DFT results

- reaction MoO2F2* + Al* → MoO2F* + AlF* on the Mo(110) surface: rev-vdW-DF2 (remark: this method missed its lab check) activation barrier from the separately adsorbed reactants 0.12 eV
- the reaction Ru(EtCp)* + H* → Ru* + EtCpH* on Ru(10-11), EtCpH: 1-ethylcyclopentadiene: optB88-vdW//rev-vdW-DF2 (remark: the same calculation in rev-vdW-DF2 missed its lab check; the saddle is only one stage's, and another may be higher; DFT didn't follow the whole path) activation barrier from the separately adsorbed reactants 2.30 eV